First-principles data

formula & symmetry & functional & ρ_calc [g/cm³] & energy relative to competing phases [meV/atom] & atomization energy per atom [eV per atom] \\
\hline
TaO(AsO4) & P212121 & r2SCAN & 5.23 & -56 & 5.80 \\